Simulation summary

We ran optB88-vdW on SSc2 [P63mc, hexagonal] and found that its near-Fermi-level density of states (DOS, window half-width ≈ 0.2 eV) is 0.947 states/eV per atom. We ran OFR2 on CSi3 [P63mc, hexagonal] (keeping the Ge3C lattice) and found that its near-Fermi-level density of states (DOS, window half-width ≈ 0.2 eV) is 0.109 states/eV per atom. When YCo2Ge2 [I4/mmm] (-3% biaxial strain in the (001) plane) is calculated with hybrid DFT (HSE06), the near-Fermi-level density of states (DOS, window half-width ≈ 0.2 eV) is 0.245 states/eV per atom, the strain energy per atom is 24.50 meV/atom and the mean in-plane stress (negative in compression) is -8.823 GPa. When BaPdInAl [R3m] is calculated with hybrid DFT (HSE06), the near-Fermi-level density of states (DOS, window half-width ≈ 0.2 eV) is 0.734 states/eV per atom, the average Fermi velocity is 4.383 10⁵ m/s, the G_Hill is 20.58 GPa, the E_Hill is 53.97 GPa, the elastic constant C11 is 98.37 GPa and the elastic constant C12 is 35.23 GPa. We ran WC on CaNPd [P4/mmm, tetragonal] and found that its near-Fermi-level density of states (DOS, window half-width ≈ 0.2 eV) is 0.522 states/eV per atom and its average Fermi velocity is 4.862 10⁵ m/s. When GeHf2 [I4/mcm, tetragonal] (ε_biax = -2% in the (001) plane) is calculated with DFT-PBEsol, the near-Fermi-level density of states (DOS, window half-width ≈ 0.2 eV) is 0.455 states/eV per atom and the mean in-plane stress (negative in compression) is -6.375 GPa. When TiTa4 [R-3m] (-1.2% biaxial strain in the (0001) plane) is calculated with DFT (LDA), the near-Fermi-level density of states (DOS, window half-width ≈ 0.2 eV) is 1.531 states/eV per atom, the strain energy per atom is 4.298 meV/atom and the mean in-plane stress (negative in compression) is -3.215 GPa. We ran DFT (LDA) on Al3Cu2Ta [P4mm, tetragonal] and found that its near-Fermi-level density of states (DOS, window half-width ≈ 0.2 eV) is 0.463 states/eV per atom. When ordered Hf0.5Ti0.5Li [P4mm, tetragonal] is calculated with WC, the near-Fermi-level density of states (DOS, window half-width ≈ 0.2 eV) is 0.798 states/eV per atom and the average Fermi velocity is 2.651 10⁵ m/s. We ran DFT (r2SCAN) on AlCoIrZr [F-43m, cubic] (ε_biax = +2.4% in the (001) plane) and found that its near-Fermi-level density of states (DOS, window half-width ≈ 0.2 eV) is 0.267 states/eV per atom, its average Fermi velocity is 4.738 10⁵ m/s, its degree of spin polarisation around E_F is 99.49 %, its largest local spin magnetic moment μ_spin is 1.350 μ_B, its strain energy per atom is 14.39 meV/atom and its mean in-plane stress (negative in compression) is 6.224 GPa. We ran DFT (LDA) on Ba2CuO4 [I4/mmm, tetragonal] and found that its near-Fermi-level density of states (DOS, window half-width ≈ 0.2 eV) is 0.521 states/eV per atom. We ran r2SCAN+rVV10 on GaSi2Y [P4/mmm, tetragonal] (keeping the YGaAl2 lattice) and found that its near-Fermi-level density of states (DOS, window half-width ≈ 0.2 eV) is 0.356 states/eV per atom. We ran hybrid DFT (HSE06) on MoPtAl2 [P4/mmm] (-1% biaxial strain in the (001) plane) and found that its near-Fermi-level density of states (DOS, window half-width ≈ 0.2 eV) is 0.408 states/eV per atom, its average Fermi velocity is 3.366 10⁵ m/s, its strain energy per atom is 3.612 meV/atom and its mean in-plane stress (negative in compression) is -3.974 GPa. We ran DFT-PBEsol on GePbCSn [P-4m2] and found that its near-Fermi-level density of states (DOS, window half-width ≈ 0.2 eV) is 0.224 states/eV per atom, its G_Hill is 23.44 GPa, its E_Hill is 62.96 GPa, its elastic constant C11 is 93.15 GPa, its elastic constant C12 is 62.74 GPa and its elastic constant C13 is 53.99 GPa. We ran HSEsol+SOC on Au2InSb [Pm, monoclinic] (uniaxial [010] strain of +1.5%) (remark: doubtful: it relaxed to a cell whose proportions differ from the given one's by over 8%) and found that its near-Fermi-level density of states (DOS, window half-width ≈ 0.2 eV) is 0.335 states/eV per atom, its average Fermi velocity is 10.02 10⁵ m/s, its strain energy per atom is 0.428 meV/atom and its uniaxial stress (tension positive) is 0.283 GPa. When L21 Co2MnSb (under 6 GPa) is calculated with DFT-PBEsol, the near-Fermi-level density of states (DOS, window half-width ≈ 0.2 eV) is 0.843 states/eV per atom, the average Fermi velocity is 2.513 10⁵ m/s, the degree of spin polarisation around E_F is -48.83 % and the largest local spin magnetic moment μ_spin is 3.357 μ_B. When CaSc2Te3 [P-3m1, trigonal] (keeping the CaY2Te3 lattice) is calculated with DFT-PBEsol, the near-Fermi-level density of states (DOS, window half-width ≈ 0.2 eV) is 0.506 states/eV per atom, the isotropically averaged Drude plasma energy is 2.687 eV, the Drude plasma frequency for light polarized in the basal plane is 3.179 eV, the c-axis Drude plasma frequency is 1.206 eV, the direction-averaged ρλ is 29.18 10⁻¹⁶ Ω m² and the in-plane ρλ product is 20.83 10⁻¹⁶ Ω m². We ran DFT (LDA) on Sn2Si3C3 [Pm] and found that its near-Fermi-level density of states (DOS, window half-width ≈ 0.2 eV) is 0.182 states/eV per atom. When FePdPt2 [P4/mmm] (+1.5% uniaxial strain along [110]) is calculated with DFT (r2SCAN), the near-Fermi-level density of states (DOS, window half-width ≈ 0.2 eV) is 0.654 states/eV per atom, the average Fermi velocity is 3.925 10⁵ m/s, the largest local spin magnetic moment μ_spin is 3.572 μ_B, the strain energy per atom is 2.309 meV/atom and the uniaxial stress (tension positive) is 3.237 GPa. When Zr2CoNi [P21/m] (at 12 GPa) is calculated with DFT (LDA), the near-Fermi-level density of states (DOS, window half-width ≈ 0.2 eV) is 0.760 states/eV per atom. We ran vdW-DF-C09 on LaGa3 [Pmmn] and found that its near-Fermi-level density of states (DOS, window half-width ≈ 0.2 eV) is 0.275 states/eV per atom. We ran DFT (r2SCAN) on Pd5PtTa4 [Cmmm, orthorhombic] and found that its near-Fermi-level density of states (DOS, window half-width ≈ 0.2 eV) is 0.632 states/eV per atom. When Al4IrSi2Sr [P4/mmm, tetragonal] is calculated with r2SCAN-L, the near-Fermi-level density of states (DOS, window half-width ≈ 0.2 eV) is 0.222 states/eV per atom. We ran DFT-PBEsol on V4InGaC2 [P-6m2] and found that its near-Fermi-level density of states (DOS, window half-width ≈ 0.2 eV) is 0.587 states/eV per atom, its G_Hill is 124.3 GPa, its E_Hill is 303.0 GPa, its elastic constant C11 is 345.1 GPa, its elastic constant C12 is 84.26 GPa and its elastic constant C13 is 113.0 GPa.